We ran r2SCAN+rVV10 on K5O2Br (space group Cmcm) and found that its formation energy is -1.34 eV per atom.